Simulation summary

r2SCAN ΔSCF on r2SCAN+rVV10 geometries gives a surface Ir atom (bonded to H and 9 Ir; 0.1 Å above the adsorbate-free surface's top heavy atom) beside intact adsorbed GaMe3 on bare Ir(111) (coverage 0.98 per nm²) (remark: its lab check passed, but had no case like this; at best metastable, as a reacted form is lower) a core-level Ir 4f7/2 binding energy (from the Fermi level, calibrated to one measured line) of 60.53 eV, a core-level Ir 4f7/2 binding-energy shift (relative to the substrate's own line) of -0.28 eV, an initial-state part of the Ir 4f7/2 shift (relative to the substrate's own line) of -0.31 eV and a final-state (screening) part of the Ir 4f7/2 shift (relative to the substrate's own line) of 0.03 eV.